DFT (r2SCAN) run on PbSrNb2O6 (I-42m), (100) surface plane, 11.5 Å slab (remark: doubtful: it includes the strain energy of another functional's geometry) finished: surface formation energy = 1.1 J m⁻²
rSCAN run on vacancy-ordered double perovskite Rb2SnBr6, (111) surface plane, 12.3 Å slab (remark: doubtful: it includes the strain energy of another functional's geometry) finished: surface formation energy = 0.1 J m⁻²
PET-OMat-S (machine-learned potential) run on L12 AuPd3 (Pm-3m), (111) surface, 11.3 Å film finished: surface formation energy = 1.2 J m⁻²
DFT (PBEsol) run on SnGe2SeTe2 (P3m1), (11-20) surface plane, 4.2 Å slab finished: surface formation energy = 0.3 J m⁻²
DFT (r2SCAN) run on Ge5C (P3m1), (11-20) surface plane, 5.7 Å slab finished: surface formation energy = 0.6 J m⁻²
DFT (r2SCAN) run on ZrTaN2 (C2/m), (010) surface, 7.6 Å film (remark: doubtful: it includes the strain energy of another functional's geometry) finished: surface formation energy = 2.5 J m⁻²
PET-MAD-S 1.6 (machine-learned potential) run on TiNbO4 (Cmmm), (010) surface, 10.0 Å film finished: surface formation energy = 0.7 J m⁻²
DFT (r2SCAN) run on tetragonal YC2, (100) surface plane, 3.6 Å slab finished: surface formation energy = 1.1 J m⁻²
DFT (PBEsol) run on NiMoP2 (P63/mmc), (11-20) surface plane, 6.6 Å slab finished: surface formation energy = 2.2 J m⁻²
CHGNet 0.3.0 (machine-learned potential) run on NaLaO2 (I41/amd), (110) surface plane, 10.2 Å slab finished: surface formation energy = 0.9 J m⁻²
DFT (PBE) run on TiHfCN (R3m), (11-20) surface plane, 6.3 Å slab (remark: doubtful: it includes the strain energy of another functional's geometry) finished: surface formation energy = 3.1 J m⁻²
DFT (r2SCAN) run on W2Ag (P-3m1), (11-20) surface plane, 6.9 Å slab (remark: doubtful: it includes the strain energy of another functional's geometry) finished: surface formation energy = 2.4 J m⁻²